Simulation summary

Calculations on Al on Ti's site next to interstitial H in tetragonal SrTiO3 [I4/mcm] (charge +1, spin 1/2, about C1 symmetry, nucleus: Ti with 6 O at 1.84 to 2.17 Å, 2.17 Å from the atom with the most spin) with DD-PBE0 on HSE06 geometries (remark: some of the distortion may be the host's own) yield an isotropic ⁴⁷Ti hyperfine coupling a of 0.84 MHz, an axial ⁴⁷Ti hyperfine coupling b (A∥ = a + 2b) of -0.31 MHz, a quadrupole coupling eQVzz/h of ⁴⁷Ti of 18.0 MHz and a net spin on the atom (in its Voronoi cell) of -0.008 electrons.

Calculations on vanadium (V, which isn't a vacancy) on Ti's site in anatase TiO2 [I41/amd] (charge 0, spin 1/2, about Cs symmetry, nucleus: Ti with 6 O at 1.90 to 1.99 Å, 3.01 Å from the atom with the most spin, mean of 2 alike) with PBEsol on HSE06 geometries (remark: hardly checked against measurements for such a metal) yield an isotropic ⁴⁷Ti hyperfine coupling a of -3.51 MHz and an axial ⁴⁷Ti hyperfine coupling b (A∥ = a + 2b) of -0.23 MHz.

Calculations on S on O's site next to Ti on Hf's site in monoclinic HfO2 [P21/c] (charge +1, spin 1/2, on the O site with 3 Hf at a mean 2.08 Å, about C1 symmetry, nucleus: Ti with 6 O at 1.87 to 2.45 Å and 1 S at 2.32 Å, part of the defect, 2.32 Å from the atom with the most spin) with DD-PBE0 on HSE06 geometries (remark: transition-metal guests' couplings missed their lab check; this charge is never the stable one) yield an isotropic ⁴⁷Ti hyperfine coupling a of 0.67 MHz and an axial ⁴⁷Ti hyperfine coupling b (A∥ = a + 2b) of -0.65 MHz.